Calculated properties

formula & space group & theory & remark & result \\
\hline
MnCo₅Al₂ & I4/mmm & DFT (r2SCAN) & - & particle elongation (Gibbs–Wulff construction) 1.024; degree of flatness of the equilibrium particle shape 1; surface energy weighted by Wulff facet area fractions 2.39 J/m²; formation energy of a 5 nm nanoparticle -0.075 eV per atom; Wadell sphericity of the Wulff polyhedron 0.95 \\
MnNi₄ & I4/m & DFT (r2SCAN) & - & particle elongation (Gibbs–Wulff construction) 1.01; degree of flatness of the equilibrium particle shape 1; surface energy weighted by Wulff facet area fractions 2.146 J/m²; formation energy of a 5 nm nanoparticle 0.081 eV per atom; Wadell sphericity of the Wulff polyhedron 0.94 \\
Ta₂Be & I4/mcm & r2SCAN+rVV10 & - & particle elongation (Gibbs–Wulff construction) 1.03; degree of flatness of the equilibrium particle shape 1; Wulff area fraction of the main facet family 46 %; surface energy weighted by Wulff facet area fractions 3.24 J/m²; formation energy of a 5 nm nanoparticle 0.184 eV per atom; Wadell sphericity of the Wulff polyhedron 0.97 \\
IrSi64 & R-3m & DFT (r2SCAN) & - & particle elongation (Gibbs–Wulff construction) 1.09; degree of flatness of the equilibrium particle shape 1; Wulff area fraction of the main facet family 30 %; surface energy weighted by Wulff facet area fractions 1.396 J/m²; formation energy of a 5 nm nanoparticle 0.248 eV per atom; Wadell sphericity of the Wulff polyhedron 0.96 \\
LaTiSb3 & Pbcm & r2SCAN+rVV10 & - & particle elongation (Gibbs–Wulff construction) 1; degree of flatness of the equilibrium particle shape 1.27; Wulff area fraction of the main facet family 20 %; surface energy weighted by Wulff facet area fractions 1.017 J/m²; formation energy of a 5 nm nanoparticle -0.673 eV per atom; Wadell sphericity of the Wulff polyhedron 0.95 \\
Hf₅Si₃ & P6₃/mcm & DFT (r2SCAN) & - & particle elongation (Gibbs–Wulff construction) 1; degree of flatness of the equilibrium particle shape 1.14; Wulff area fraction of the main facet family 33.3 %; surface energy weighted by Wulff facet area fractions 2.12 J/m²; formation energy of a 5 nm nanoparticle -0.484 eV per atom; Wadell sphericity of the Wulff polyhedron 0.96 \\
UH3CPO5 & P-1 & r2SCAN+rVV10 & - & particle elongation (Gibbs–Wulff construction) 1.23; degree of flatness of the equilibrium particle shape 6.06; Wulff area fraction of the main facet family 74 %; formation energy of a 5 nm nanoparticle -1.881 eV per atom \\
LaCu₂Sb₂ & Cmcm & r2SCAN+rVV10 & - & particle elongation (Gibbs–Wulff construction) 1.05; degree of flatness of the equilibrium particle shape 1.01; surface energy weighted by Wulff facet area fractions 1.014 J/m²; formation energy of a 5 nm nanoparticle -0.445 eV per atom; Wadell sphericity of the Wulff polyhedron 0.95 \\
Ta2Te3 & C2/m & r2SCAN+rVV10 & - & particle elongation (Gibbs–Wulff construction) 1.18; degree of flatness of the equilibrium particle shape 3.93; Wulff area fraction of the main facet family 65 %; surface energy weighted by Wulff facet area fractions 0.40 J/m²; formation energy of a 5 nm nanoparticle -0.298 eV per atom; Wadell sphericity of the Wulff polyhedron 0.67 \\
Li₇TaO₆ & R3 & DFT (r2SCAN) & with most of the surface rearranged & particle elongation (Gibbs–Wulff construction) 1 \\
BaNd2Mn2O7 & I4/mmm & DFT (r2SCAN) & - & particle elongation (Gibbs–Wulff construction) 1; degree of flatness of the equilibrium particle shape 1.24; surface energy weighted by Wulff facet area fractions 1.03 J/m²; formation energy of a 5 nm nanoparticle -2.856 eV per atom; Wadell sphericity of the Wulff polyhedron 0.90; contribution of {001} to the surface area of the equilibrium crystal shape (ECS) 33.5 % \\
Sm₅Tl₄ & P6₃/mcm & DFT (r2SCAN) & - & particle elongation (Gibbs–Wulff construction) 1; degree of flatness of the equilibrium particle shape 1.03; surface energy weighted by Wulff facet area fractions 0.95 J/m²; formation energy of a 5 nm nanoparticle -0.269 eV per atom; Wadell sphericity of the Wulff polyhedron 0.96 \\
MgZn₃Te₄ & I4̄2m & r2SCAN+rVV10 & - & particle elongation (Gibbs–Wulff construction) 1; degree of flatness of the equilibrium particle shape 1.022; Wulff area fraction of the main facet family 64 %; surface energy weighted by Wulff facet area fractions 0.44 J/m²; formation energy of a 5 nm nanoparticle -0.537 eV per atom; Wadell sphericity of the Wulff polyhedron 0.91 \\
Sc₃Hf₂Sb₃ & P6₃/mcm & r2SCAN+rVV10 & - & particle elongation (Gibbs–Wulff construction) 1.04; degree of flatness of the equilibrium particle shape 1; Wulff area fraction of the main facet family 45 %; surface energy weighted by Wulff facet area fractions 1.447 J/m²; formation energy of a 5 nm nanoparticle -0.589 eV per atom; Wadell sphericity of the Wulff polyhedron 0.94 \\
InZr₃N₂ & P6₃/mmc & DFT (r2SCAN) & - & particle elongation (Gibbs–Wulff construction) 1.2; degree of flatness of the equilibrium particle shape 1; Wulff area fraction of the main facet family 49 %; surface energy weighted by Wulff facet area fractions 1.66 J/m²; formation energy of a 5 nm nanoparticle -1.236 eV per atom; Wadell sphericity of the Wulff polyhedron 0.94 \\
Y₃ZnN & Pnma & DFT (r2SCAN) & - & particle elongation (Gibbs–Wulff construction) 1.01; degree of flatness of the equilibrium particle shape 1.02; Wulff area fraction of the main facet family 28 %; surface energy weighted by Wulff facet area fractions 1.36 J/m²; formation energy of a 5 nm nanoparticle -0.749 eV per atom; Wadell sphericity of the Wulff polyhedron 0.95 \\
Hf₃GeO₈ & I4̄2m & DFT (r2SCAN) & - & particle elongation (Gibbs–Wulff construction) 1; degree of flatness of the equilibrium particle shape 1.14; surface energy weighted by Wulff facet area fractions 1.56 J/m²; formation energy of a 5 nm nanoparticle -3.169 eV per atom; Wadell sphericity of the Wulff polyhedron 0.95 \\
InNb₂S₄ & Imm2 & r2SCAN+rVV10 & - & particle elongation (Gibbs–Wulff construction) 1.09; degree of flatness of the equilibrium particle shape 4.166; Wulff area fraction of the main facet family 60 %; surface energy weighted by Wulff facet area fractions 0.44 J/m²; formation energy of a 5 nm nanoparticle -1.036 eV per atom; Wadell sphericity of the Wulff polyhedron 0.67 \\
Zr₃CP & Cmcm & DFT (r2SCAN) & - & particle elongation (Gibbs–Wulff construction) 1.02; degree of flatness of the equilibrium particle shape 1.21; Wulff area fraction of the main facet family 42.9 %; surface energy weighted by Wulff facet area fractions 1.94 J/m²; formation energy of a 5 nm nanoparticle -0.911 eV per atom; Wadell sphericity of the Wulff polyhedron 0.92 \\
In3Se & R-3m & r2SCAN+rVV10 & - & particle elongation (Gibbs–Wulff construction) 1; degree of flatness of the equilibrium particle shape 1.06; surface energy weighted by Wulff facet area fractions 0.45 J/m²; formation energy of a 5 nm nanoparticle -0.183 eV per atom; Wadell sphericity of the Wulff polyhedron 0.94 \\
Cd₂SnGeAs₄ & I4̄ & r2SCAN+rVV10 & - & particle elongation (Gibbs–Wulff construction) 1; degree of flatness of the equilibrium particle shape 1.009; Wulff area fraction of the main facet family 32 %; surface energy weighted by Wulff facet area fractions 0.73 J/m²; formation energy of a 5 nm nanoparticle -0.004 eV per atom; Wadell sphericity of the Wulff polyhedron 0.96 \\
EuGaSn & P63/mmc & DFT (r2SCAN) & - & particle elongation (Gibbs–Wulff construction) 1; degree of flatness of the equilibrium particle shape 1.11; surface energy weighted by Wulff facet area fractions 0.698 J/m²; formation energy of a 5 nm nanoparticle -0.520 eV per atom; Wadell sphericity of the Wulff polyhedron 0.91 \\
Sn2Te2Se & R-3m & r2SCAN+rVV10 & - & particle elongation (Gibbs–Wulff construction) 1; degree of flatness of the equilibrium particle shape 2.33; Wulff area fraction of the main facet family 45 %; surface energy weighted by Wulff facet area fractions 0.31 J/m²; formation energy of a 5 nm nanoparticle -0.213 eV per atom; Wadell sphericity of the Wulff polyhedron 0.83 \\
Er2OsCd & P4/mmm & r2SCAN+rVV10 & - & particle elongation (Gibbs–Wulff construction) 1; degree of flatness of the equilibrium particle shape 1.369; Wulff area fraction of the main facet family 23 %; surface energy weighted by Wulff facet area fractions 1.53 J/m²; formation energy of a 5 nm nanoparticle -0.153 eV per atom; Wadell sphericity of the Wulff polyhedron 0.95 \\
MoCoB & Pnma & DFT (r2SCAN) & - & particle elongation (Gibbs–Wulff construction) 1.03; degree of flatness of the equilibrium particle shape 1; Wulff area fraction of the main facet family 35 %; surface energy weighted by Wulff facet area fractions 3.40 J/m²; formation energy of a 5 nm nanoparticle -0.108 eV per atom; Wadell sphericity of the Wulff polyhedron 0.95 \\
Sc₂HfS₄ & Cmmm & r2SCAN+rVV10 & - & particle elongation (Gibbs–Wulff construction) 1.01; degree of flatness of the equilibrium particle shape 1.02; Wulff area fraction of the main facet family 61 %; surface energy weighted by Wulff facet area fractions 0.774 J/m²; formation energy of a 5 nm nanoparticle -1.944 eV per atom; Wadell sphericity of the Wulff polyhedron 0.85 \\
Ti4TaN4 & I4/m & r2SCAN+rVV10 & - & particle elongation (Gibbs–Wulff construction) 1; degree of flatness of the equilibrium particle shape 1.067; Wulff area fraction of the main facet family 65 %; surface energy weighted by Wulff facet area fractions 2.05 J/m²; formation energy of a 5 nm nanoparticle -1.568 eV per atom; Wadell sphericity of the Wulff polyhedron 0.81 \\
Mg2Ag5Sn & Pbam & r2SCAN+rVV10 & - & particle elongation (Gibbs–Wulff construction) 1.02; degree of flatness of the equilibrium particle shape 1; Wulff area fraction of the main facet family 31 %; surface energy weighted by Wulff facet area fractions 0.995 J/m²; formation energy of a 5 nm nanoparticle 0.043 eV per atom; Wadell sphericity of the Wulff polyhedron 0.93 \\
Ir₂Zn₅ & C2/c & DFT (r2SCAN) & - & particle elongation (Gibbs–Wulff construction) 1; degree of flatness of the equilibrium particle shape 1.11; Wulff area fraction of the main facet family 25 %; surface energy weighted by Wulff facet area fractions 1.42 J/m²; formation energy of a 5 nm nanoparticle -0.082 eV per atom; Wadell sphericity of the Wulff polyhedron 0.94 \\
Zr₅N₂ & C2/c & DFT (r2SCAN) & - & particle elongation (Gibbs–Wulff construction) 1.11; degree of flatness of the equilibrium particle shape 1.02; Wulff area fraction of the main facet family 25.2 %; surface energy weighted by Wulff facet area fractions 1.94 J/m²; formation energy of a 5 nm nanoparticle -0.900 eV per atom; Wadell sphericity of the Wulff polyhedron 0.95 \\
Sc₂Ti₂O₇ & C2/m & r2SCAN+U & - & particle elongation (Gibbs–Wulff construction) 1.018; degree of flatness of the equilibrium particle shape 1.08; Wulff area fraction of the main facet family 30 %; surface energy weighted by Wulff facet area fractions 1.12 J/m²; formation energy of a 5 nm nanoparticle -3.461 eV per atom; Wadell sphericity of the Wulff polyhedron 0.93 \\
Y₂Ir₃Al₅ & Ibam & DFT (r2SCAN) & - & particle elongation (Gibbs–Wulff construction) 1.01; degree of flatness of the equilibrium particle shape 1.07; Wulff area fraction of the main facet family 20 %; surface energy weighted by Wulff facet area fractions 1.699 J/m²; formation energy of a 5 nm nanoparticle -0.707 eV per atom; Wadell sphericity of the Wulff polyhedron 0.97 \\